Calculated properties

GaAlAsSb in Cm; DFT-PBE; length of lattice vector a 15.66 Å; lattice constant b 4.217 Å; unit-cell parameter c 7.305 Å; calculated density 4.558 g/cm3; mean NN distance 2.547 Å; angle between the a and c axes of the conventional cell 117.6 °
Zn$_{4}$SeS$_{3}$ in P$\bar{4}$3m, No. 215; MACE-MPA-0 (machine-learned potential); volume 21.1 Å^3/atom
rhombohedral Sb in R-3m, (10-11) surface, 10.8 Å film; DFT-PBE; specific surface energy 0.27 J m-2
FeNiB$_{2}$(010) in Amm2, No. 38, thickness t = 4.4 Å; DFT-PBE; specific surface energy 2.93 J m-2
Sc4AlInN6 in C2/m; DFT (LDA) (remark: doubtful: it includes the strain energy of another functional's geometry); formation energy from the elements -1.73 eV atom⁻¹
NdRh2Si2 (100) in No. 139, 8.1 Å film; optB88-vdW (remark: doubtful: it includes the strain energy of another functional's geometry); specific surface energy 1.97 J m-2
CuAl2-type Zr$_{2}$Rh, neutral Zr on the Rh site (Zr$_{Rh}$), Rh-rich case, periodic cell with 24 atoms; r2SCAN+D3(BJ)+SOC (remark: doubtful: it includes the strain energy of another functional's geometry); defect formation enthalpy ΔH$_{f}$ 3.81 eV
Ga$_{2}$TeSe in P3m1, No. 156, free-standing 2D crystal, 3-layer; MACE-MPA-0+D3(BJ) (machine-learned potential); cleaving energy 0.38 J m-2
ZrTiSi$_{4}$(010) in Pmmn, No. 59, thickness t = 7.2 Å; DFT-r2SCAN; E$_{vac}$ − E$_{F}$ 4.45 eV
Pt2GeSi, (100) film, about 8 Å thick ({110} on the underlying tetragonal axes), with Sn for the outermost Ge; DFT-PBE; DOS within ~0.2 eV of E$_{F}$ 0.364 states/eV per atom
TiTaCoAl$_{3}$(010) in Amm2, No. 38, thickness t = 5.5 Å; DFT-r2SCAN; specific surface energy 2.25 J m-2
GeSiN$_{2}$O in Cm, No. 8; DFT-PBE (remark: doubtful: it includes the strain energy of another functional's geometry); formation energy from the elements -1.07 eV atom⁻¹
La4BiSb in I4mm, neutral Sb vacancy, 30-atom cell; DFT-PBE; DOS within ~0.4 eV of E$_{F}$ 1.344 states/eV per atom
Cd$_{2}$SbPS$_{6}$, neutral Sb on the Cd site (Sb$_{Cd}$) in a sheet, supercell of 30 atoms; DFT-PBE (remark: doubtful); net magnetic moment of the simulation cell (spin only) 0.499 Bohr magnetons; largest single-site spin moment (m$_{max}$) 0.050 Bohr magnetons
Zn2SnO4 in Pbam, (010) surface, 9.7 Å film; SevenNet-l3i5 (machine-learned potential); specific surface energy 0.40 J m-2
SnSi$_{3}$ in I$\bar{4}$2d, No. 122; GFN1-xTB (tight binding) (remark: doubtful: the cell and its end members may not have kept one structure); alloy formation energy referenced to the I41/amd phases of tin and silicon -29.17 meV per atom
SnGeO$_{4}$ in Pmn2$_{1}$, No. 31, neutral Sn vacancy (V$_{Sn}$), supercell of 24 atoms; DFT-PBE; net magnetic moment of the simulation cell (spin only) 3.938 Bohr magnetons; largest single-site spin moment (m$_{max}$) 0.427 Bohr magnetons
TiHfCN in R3m, No. 160, neutral N on the C site (N$_{C}$), supercell of 28 atoms; rev-vdW-DF2; DOS within ~0.4 eV of E$_{F}$ 0.312 states/eV per atom
Ge3Si3C2 in P3m1, neutral C vacancy (next to 3 Ge and 1 Si), 32-atom cell, from the pure elements; PET-OMat-S (machine-learned potential); defect formation enthalpy ΔH$_{f}$ 0.16 eV
Sn$_{2}$BiSb$_{3}$Te$_{8}$ in Pm, No. 6, free-standing 2D crystal, layer number N = 1; rev-vdW-DF2; mean NN distance 3.066 Å; distance between the outermost atomic planes 11.23 Å; length of lattice vector a 4.354 Å; lattice constant b 7.551 Å
Pb$_{4}$SnS$_{5}$(100) in I4/mmm, No. 139, thickness t = 8.5 Å; DFT (LDA); electron affinity χ 3.69 eV
Be$_{2}$MnCo in Fm$\bar{3}$m, No. 225; DFT-PBE; DOS within ~0.4 eV of E$_{F}$ 0.436 states/eV per atom; spin polarisation in the vicinity of the Fermi level -31.17 %; largest single-site spin moment (m$_{max}$) 2.619 Bohr magnetons
PaO$_{2}$ in Fm$\bar{3}$m, No. 225; DFT-HSE06; calculated bandgap 0.00 eV
beta-Sn in I41/amd, (101) surface, 11.3 Å film; DFT-PBEsol; calculated bandgap 0.00 eV; vs measured: bulk Sn (I41/amd): band gap 0 eV (a metal, no gap)
NbW$_{2}$Mo(010) in Cmm2, No. 35, thickness t = 4.5 Å; DFT-PBEsol; DOS within ~0.2 eV of E$_{F}$ 0.887 states/eV per atom
BaCdOSe in Pm, No. 6; PW91; directional harmonic mean hole mass ⟨1/m$_{h}$*⟩⁻¹ 0.494 m_0
PdSeS(001) in P2$_{1}$/c, No. 14, thickness t = 11.1 Å; DFT-PBE; E$_{vac}$ − E$_{F}$ 4.99 eV
SnPbTe$_{2}$ in R$\bar{3}$m, No. 166, Bi at the Te position (Bi$_{Te}$), site fraction 1/14; PET-OMat-S (machine-learned potential); substitution energy 1.11 eV
InAlPSb(11$\bar{2}$0) in P3m1, No. 156, thickness t = 6.5 Å; DFT-r2SCAN (remark: doubtful: it includes the strain energy of another functional's geometry); specific surface energy 0.61 J m-2
rutile-type SiO$_{2}$(110), thickness t = 15.0 Å; BKS (force field); specific surface energy 2.94 J m-2; vs measured: SiO2 (amorphous): mean surface energy 0.26 J/m² (siloxane (Si-O-Si) surface)
SnPtSSe$_{3}$ in P3m1, No. 156, neutral S vacancy (V$_{S}$), 24 atoms per supercell, pure elements as reference; PET-OMat-S (machine-learned potential) (remark: doubtful: it includes the strain energy of another functional's geometry); defect formation enthalpy ΔH$_{f}$ 1.20 eV
In$_{3}$GaSe$_{4}$ in Cm, No. 8; MACE-MPA-0+D3(BJ) (machine-learned potential) (remark: without LO-TO splitting); ω$_{max}$(Γ) 251 cm^-1